Calculated properties

Calculations on Nb3GeC2 (P6_3/mmc, #194) with DFT (r2SCAN) yield a Ge-site V_zz of -17.3 ×10²¹ V/m², a (V_xx − V_yy)/V_zz at the Ge site of 0.00, a Ge quadrupolar coupling constant C_Q (absolute value) of 82.0 MHz, a highest pure quadrupole resonance frequency of germanium of 13.7 MHz and a C-site V_zz of -0.03 ×10²¹ V/m².